Simulation summary

A C substitutional on Te in zinc-blende ZnTe (q = -2) was studied in r²SCAN, where its d(C–Zn) for the 4 closest Zn atoms equals 1.97 Å and its C–Zn stretching force constant for the 4 nearest Zn neighbors equals 9.0 eV/Å².